Simulation summary

We ran HSEsol on LuWO4 in P2/c (at 15 GPa) (remark: doubtful: the run may have ended in a false, metastable or unconverged electronic or spin state) and found that its computed band gap E$_g$ is 0.00 eV.